Simulation summary

At the r²SCAN level, fcc Cu(111) with a single Si adatom per supercell (in-plane cell area 89 Å²) shows a mean Cu-Si bond length at the interface with the substrate, added-atom bonds only of 2.27 Å.